DFT results

RPBE//rev-vdW-DF2 predicts that CH3CH(CH3)NCHCH adsorbed on Al-terminated Ni2Al3(10-11) (remark: the same calculation in rev-vdW-DF2 missed its lab check) has a formation energy w.r.t. CH4(g) + NH3(g) + H2(g) of 4.38 eV.